1. Br4 Cs2 Pd1 (space group #123): r2SCAN+rVV10 E_form -1.36 eV/atom
2. B6 Ir2 Ta3 (space group #38), spin-paired calculation: DFT (PBE) mean atomic volume 10.4 A^3/atom